DFT results

MgZn2O3 (C222_1, orthorhombic) by SevenNet-0 (machine-learned potential) => relative energy E_rel (reference: I-4m2 ordering) 0.591 meV per atom